Formula	Case	Functional	Remark	Result
otherwise H-terminated Si(111)	gain peak (mostly the Si-H stretch of SiH bonded to two Cl and Si) in the infrared difference spectrum (after less before, reacting groups only, field normal to the surface, 20 cm-1 line width) of the step SiH2Cl2(g) → SiHCl2* + H* (at two neighbouring top atoms (bare Si and bare Si)), supercell cross-section 1.2 nm²	r2SCAN+rVV10	the product may have lower forms	harmonic vibrational frequency 2221 cm-1
α-cristobalite SiO₂(101) surface with 4.9 single silanol groups per nm²	band of the Si-O stretch of OH bonded to Hf and Si (mixed with the motion of the slab's own bonds; one mode per cell) at the reacting site after the step O-H* + HfBr4 → O-HfBr3* + HBr, supercell cross-section 1.6 nm²	DFT-PBEsol	such values missed their lab check in r2SCAN+rVV10; the product may have lower forms; less sure, as it couples to atoms that were held	harmonic vibrational frequency 802 cm-1
hydroxylated (1̄11)-oriented monoclinic HfO₂ surface with 2.3 × 10¹⁴ terminal and 2.3 × 10¹⁴ bridging OH per cm²	band of the O-H stretch of weakly hydrogen-bonded OH bonded to Hf (one mode per cell) at the reacting site after the step Mo(CO)6 → Mo(CO)5* + CO, supercell cross-section 1.3 nm²	r2SCAN+rVV10	such values missed their lab check in r2SCAN+rVV10; the product may have lower forms	harmonic vibrational frequency 3798 cm-1; harmonic vibrational frequency upon H-to-D isotopic substitution 2764 cm-1
β-Si3N4(0001) with 6.0 Cl and 6.0 NH per nm²	band of the bend of NH bonded to two Si (mixed with the antisymmetric Si-N stretch of NH bonded to two Si; 9 modes per cell), supercell cross-section 1.5 nm²	rev-vdW-DF2	such values missed their lab check in r2SCAN+rVV10	harmonic freq. (intensity-weighted avg.) 1157 cm-1